Calculated properties

With rigid-ion Morse (force field), we obtain for ordered Mg0.5Zn0.5O (P3m1) (-3% strain along [0001], no Poisson relaxation) a lowest zone-center optical phonon frequency (negative if imaginary) of 144.2 1/cm.